Calculated properties

Calculations on Ga2InAsNSb [P1, #1] with optB86b-vdW (remark: doubtful: it includes the strain energy of another functional's geometry) yield an energy of mixing from InGa2As2Sb and InGa2N2Sb in the Cm structure of 8.509 meV/atom.